Simulation summary

formula; symmetry; system; theory; remark; result
m-HfO₂; -; Na dopant on a Hf site (NaHf), net spin 1 μB at charge 0 and 0 μB at charge -1, in a metastable form at charge 0; r²SCAN; "from an extrapolated curve; such values missed their lab check"; "relaxation energy (charge 0, from the geometry of charge -1) 1.02 eV; Huang Rhys factor (charge 0, from the geometry of charge -1) 33"
β-Si₃N₄; P6₃/m; P-H pair (P_Si–Hᵢ), net spin 0 μB at charge +2 and 1 μB at charge +1, in a metastable form at charge +2; r²SCAN; "a lower electronic state was found; it has rearranged away from the named sites; one charge is never the lowest (negative U); the pair isn't bound at some charges; from an extrapolated curve; such values missed their lab check"; relaxation energy (charge +1, from the geometry of charge +2) 2.73 eV
4H-SiC; P6₃mc; Ir dopant on a Si site (IrSi), on the hexagonal site of Si, net spin 1 μB at charge 0 and 2 μB at charge -1; HSE; such values missed their lab check; "relaxation energy (charge 0, from the geometry of charge -1) 0.29 eV; Huang Rhys factor (charge 0, from the geometry of charge -1) 4.2; effective phonon energy (charge 0, along the 0/-1 configuration coordinate) 58 meV; relaxation energy (charge -1, from the geometry of charge 0) 0.29 eV; Huang Rhys factor (charge -1, from the geometry of charge 0) 4.2; effective phonon energy (charge -1, along the 0/-1 configuration coordinate) 60 meV"
GaN (gallium nitride); -; missing N atom (VN), net spin 0 μB at charge +1 and 1 μB at charge 0; HISS; such values missed their lab check; "relaxation energy (charge +1, from the geometry of charge 0) 0.89 eV; Huang Rhys factor (charge +1, from the geometry of charge 0) 30; effective phonon energy (charge +1, along the +1/0 configuration coordinate) 26 meV; effective phonon energy (charge 0, along the +1/0 configuration coordinate) 26 meV; emission width at 0 K (hole capture at charge 0) 0.43 eV"
alpha-quartz SiO₂; P3₂21; Re dopant on a Si site (ReSi), net spin 2 μB at charge +1 and 1 μB at charge 0; HISS; such values missed their lab check; "relaxation energy (charge +1, from the geometry of charge 0) 1.40 eV; Huang Rhys factor (charge +1, from the geometry of charge 0) 52; effective phonon energy (charge +1, along the +1/0 configuration coordinate) 22 meV; relaxation energy (charge 0, from the geometry of charge +1) 1.55 eV; Huang Rhys factor (charge 0, from the geometry of charge +1) 45; effective phonon energy (charge 0, along the +1/0 configuration coordinate) 29 meV"
Si; -; substitutional Ta (TaSi), net spin 0 μB at charge +1 and 1 μB at charge 0; HSE; such values missed their lab check; "relaxation energy (charge +1, from the geometry of charge 0) 0.13 eV; relaxation energy (charge 0, from the geometry of charge +1) 0.51 eV"
InGaZnO4; P2/m; Ag on Ga's site, with its cations ordered, net spin 1 μB at charge +1 and 0 μB at charge 0; r²SCAN; "one charge would lose its carrier to a band; depends on the cell's size; from an extrapolated curve; such values missed their lab check"; "relaxation energy (charge +1, from the geometry of charge 0) 0.28 eV; Huang Rhys factor (charge +1, from the geometry of charge 0) 4.7"